Calculated properties

SevenNet-l3i5 (machine-learned potential) run on PdAuMg [I4mm] (remark: without LO-TO splitting) finished: highest optical phonon frequency at Γ = 227 cm^-1
hybrid DFT (HSE06) run on SiGe4C [P3m1] (remark: without LO-TO splitting) finished: highest optical phonon frequency at Γ = 660 cm^-1
DFT (r2SCAN) run on trigonal SrAg2Se2 [P-3m1, No. 164] (remark: without LO-TO splitting) finished: highest optical phonon frequency at Γ = 165 cm^-1
SevenNet-l3i5 (machine-learned potential) run on quaternary Heusler VFeCoSi (remark: without LO-TO splitting) finished: highest optical phonon frequency at Γ = 285 cm^-1
PET-OMat-S (machine-learned potential) run on trigonal Mn5Ge [P-3m1, No. 164] (remark: without LO-TO splitting) finished: highest optical phonon frequency at Γ = 281 cm^-1
DFT-PBEsol run on rhombohedral Ga2Al3P5 [R3m, No. 160] (remark: without LO-TO splitting) finished: highest optical phonon frequency at Γ = 461 cm^-1
SevenNet-l3i5 (machine-learned potential) run on hexagonal ZrAuCu4 [P6/mmm, No. 191] (remark: without LO-TO splitting) finished: highest optical phonon frequency at Γ = 200 cm^-1
DFT-PBEsol run on tetragonal MgSn8 [I4/mmm, No. 139], on the lattice of MgIn8 (remark: without LO-TO splitting) finished: highest optical phonon frequency at Γ = 179 cm^-1